Formula & Space group & Case & Method & Remark & Result \\
\hline
ceria (CeO2) & - & substitutional Sc impurity at the Ce site (ScCe) & r2SCAN & this charge state isn't settled & Sc–O nearest-neighbour bond length for charge +3 2.06 angstrom; off-center displacement of Sc (charge state +3) 0.44 angstrom \\
quartz (silica) & P3_221, No. 154 & substitutional Sc impurity at the Si site (ScSi) & r2SCAN & this charge state isn't settled & Sc–O nearest-neighbour bond length for charge +2 1.90 angstrom; off-center displacement of Sc (charge state +2) 1.87 angstrom; Sc–O nearest-neighbour bond length for charge 0 1.90 angstrom; off-center displacement of Sc (charge state 0) 0.39 angstrom; Sc–O nearest-neighbour bond length for charge -1 1.94 angstrom; off-center displacement of Sc (charge state -1) 0.19 angstrom \\
hexagonal lanthanum oxide & - & substitutional Sc impurity at the La site (ScLa) & HSE06 & - & Sc–O nearest-neighbour bond length for charge -2 1.98 angstrom; off-center displacement of Sc (charge state -2) 0.47 angstrom \\